DFT results

| formula | space group | case | functional | remark | result |
|---|---|---|---|---|---|
| GeSi4 | I-4m2, no. 119 | neutral V_Si defect (site 2 of 5), supercell of 50 atoms | hybrid DFT (HSE06) | - | total magnetic moment per cell 2 μB; maximum site-projected spin moment 0.120 μB |
| Ba2ScZrO6 | Fm-3m, no. 225 | Mo_Zr defect, sublattice concentration 1/4 | DFT (r2SCAN) | doubtful | substitutional energy -0.31 eV |
| Ga6Se5S | Cm, no. 8 | 2D sheet, layer count 2 | PBEsol+D3(BJ) | - | calculated smallest direct gap 1.587 eV |
| Rh3PtAl4 | P4/mmm, no. 123 | neutral V_Pt defect, 32-atom host supercell, chemical potentials taken from the elemental phases | DFT-PBEsol | - | formation energy 1.66 eV |